Calculated properties

When a W atom (in C4O4W; bonded to 4 C, and to O and 2 Ir of the surface) of reacted W(CO)6 (split into C4O4W (on Ir and O) and 2 × CO (on Ir)) on Ir(111), with a quarter layer of O in fcc hollows (2×2) (coverage 0.98 per nm²) is calculated with PBEsol ΔSCF on r2SCAN+rVV10 geometries (remark: its lab check passed, but had no case like this; its calibration, in a metal, may not carry over; other products may be lower; less sure for a transition metal in a compound), the W 4f7/2 BE (vs. EF, one-point calibration to experiment) is 31.02 eV.